Crystal  Symmetry  System  Method  Energy difference ΔE with respect to the unstrained lattice [meV per atom]  Mean in-plane stress σ∥ (positive = tensile) [GPa]
GeSi₂O₆  C2  biaxially strained by -0.5% in the (001) plane  rigid-ion Morse (force field)  0.160  -0.369